With DD-PBE0 on HSE06 geometries, we obtain for a native O interstitial adjacent to a Zr-on-Ga substitution (O_{i}–Zr_{Ga}) in monoclinic Ga2O3 (S = 1/2 center of charge 0 and roughly C1 symmetry, on the Ga site coordinated by 6 O at 2.00 Å on average) (remark: this charge is never the stable one) a sum of Ga atomic spin populations of -0.02 electrons, a sum of O atomic spin populations of 1.04 electrons and a sum of Zr atomic spin populations of -0.01 electrons.
With rev-vdW-DF2, we obtain for gaseous Ru(C5Me5)(CO)2Cl (derived from the crystal (space group P-1, 2 formula units per primitive cell), ordered approximation to a disordered crystal) a μ of 7.49 D, a lowest harmonic vibrational frequency of 17 cm^-1, a mean Ru–Cl bond distance of 2.406 Å and a mean Ru–C bond distance of 2.151 Å.
Calculations on the reaction Ni(CH2CHCH2)(Cp)* → Ni(cyclo[CCHCHCHCH])(CH2CHCH2)* + H* on Ni-terminated δ-Ni2Si(100) (axes b < a < c) precovered with 5.7 CH3 per nm² (periodic surface cell of 1.05 square nanometres) with RPBE//rev-vdW-DF2 (remark: the layer rearranges into a higher form than its reference, and a lower one may exist; the barrier may be too low, as DFT didn't follow the whole path; it binds differently on the clean surface) yield a difference in gas-referenced transition-state energy between the covered and clean surfaces (covered − clean) of 1.25 eV.
With B2GP-PLYP-D3(BJ)//ωB97X-D3(BJ), we obtain for the gas-phase dissociative ionization e⁻ + BCl2(iPr-amd) → BCl2 + iPr-amd⁺ (rearranged) + 2 e⁻ (iPr-amd: N,N'-diisopropylacetamidinato) (remark: not checked against measurements) a 0 K thermochemical limit for the reaction of 10.86 eV.
With transition-state theory on PBEsol with r²SCAN+rVV10's prefactor, we obtain for a single tungsten adatom on two pseudomorphic layers of Ag on W(110) (remark: not checked against measurements; the adatom is metastable, as it's lower once it enters or rearranges the surface; the added element's arrangement is assumed; the prefactor is assumed, and may be tenfold off) a Γex per path for adatom exchange with a surface atom at 25 °C of 0.25 s⁻¹, a Γex per path for adatom exchange with a surface atom at 100 °C of 97 s⁻¹, a Γex per path for adatom exchange with a surface atom at 250 °C of 87000 s⁻¹ and a Γex per path for adatom exchange with a surface atom at 400 °C of 3.7e+06 s⁻¹.
With r²SCAN on HSE06 geometries, we obtain for a Ru-on-Ge substitution (Ru_{Ge}) in rutile GeO2 in P42/mnm (charge 0, spin 1, about D2h symmetry, nucleus: Ge with 6 O at 1.86 to 1.91 Å, 3.46 Å from the atom with the most spin, mean of 4 alike) a nuclear quadrupole coupling constant CQ of ⁷³Ge of 16.6 MHz and a spin density integrated over the atom's Voronoi cell of 0.003 electrons.
With r²SCAN+rVV10, we obtain for GaN with dual cation substitution by Zn (16.7%) and Si (16.7%) in the layered-hexagonal (h-BN-type) phase, layers held planar (epitaxial constraint: wurtzite-phase (0001), biaxial strain -2%, single quasirandom configuration, Ga32Zn8Si8N48) (remark: not checked against measurements) a lattice parameter a of 3.085 Å and a cell length c of 5.363 Å.
With r2SCAN meta-GGA, we obtain for a Ga dangling bond (backed by three N) near the interface of SiO2 on the polar faces of Al0.25Ga0.75N (0.6 Å into the Al0.25Ga0.75N from interface 1, the metal face, (0001), of Al0.25Ga0.75N against SiO2, total charge 0, reaction: among the atoms of Ga• + HF, a step that breaks F-H and forms Al-F and O-H) (remark: one path at one site in one model; an end point may not be fully relaxed; not checked against measurements) an initial-state energy relative to the isolated neutral dangling bond and gas-phase HF of -0.63 eV.
With r²SCAN ΔSCF on r²SCAN+rVV10 geometries, we obtain for an S atom (in O2S; bonded to 2 O, and to C of the surface) of reacted SO2 (turned into CH3O2S (with CH3 from the slab, on Si)) on trimethylsilylated α-cristobalite SiO2(101) (2.4 OSiMe3/nm², 2.4 OH/nm²) (surface concentration Γ = 0.61 nm⁻²) (remark: not checked against measurements; one of several forms of this termination; other products may be lower) a S 2p3/2 core-level shift with respect to S bound to 2 O atoms in gaseous SO2 of -3.31 eV, an initial-state term of ΔEB(S 2p3/2) relative to S attached to 2 O in SO2 gas of -1.63 eV and a final-state contribution to the S 2p3/2 core-level shift relative to S bonded to 2 O in gas-phase SO2 of -1.68 eV.
Calculations on AlH3(N(CH3)3) adsorbed on Al-terminated γ-TiAl(110) precovered with 8.8 CH3 per nm² (periodic surface cell of 1.37 square nanometres) with rev-vdW-DF2 (remark: the surface itself rearranges; the layer rearranges into a lower form than its reference; it may split as it lands; the search may have missed a lower arrangement of the layer; may include a further rebuilding of the surface; the layer is metastable) yield a Bader charge on the adsorbate (net) of -0.93 e, a work-function difference between the surface with and without the adsorbate of -0.79 eV and a top harmonic vibrational frequency of the adsorbed species of 3074 cm^-1.
With PBEsol on HSE06 geometries, we obtain for a native O interstitial adjacent to a Si-on-Hf substitution (O_{i}–Si_{Hf}) in Hf1 O4 Zr1 in Pc (polar orthorhombic phase, Hf and Zr in alternate (001) planes, charge +1, spin 1/2, about C1 symmetry, nucleus: O with 1 O at 1.31 Å, 1 Hf at 2.28 Å and 1 Zr at 2.31 Å, 1.31 Å from the atom with the most spin) (remark: this charge is never the stable one) an isotropic ¹⁷O hyperfine constant A_iso of -11.9 MHz, an anisotropic ¹⁷O hyperfine coupling constant b (A∥ = a + 2b) of -49.2 MHz, a CQ(¹⁷O) of -14.4 MHz and a spin density integrated over the atom's Voronoi cell of 0.285 electrons.
Calculations on the reaction N-H* + SnMe(NMe2)3 → N-SnMe(NMe2)2* + HNMe2 (first ligand exchange) on (0001) surface of β-Si3N4 covered with NH2 (6.0 nm⁻²) and NH (6.0 nm⁻²) (computational cell spanning 1.50 nm^2) with HSE06-D3(BJ)//r²SCAN+rVV10 with a ωB97M-V cluster correction (remark: not checked against measurements) yield an E_ads before reaction (negative = bound) of -0.78 eV, a ΔE_rxn (separated reactants → separated products) of -0.74 eV, an E(adsorbed products before desorption) − E(separated reactants) of -1.18 eV and a desorption energy of the gas-phase product of 0.45 eV.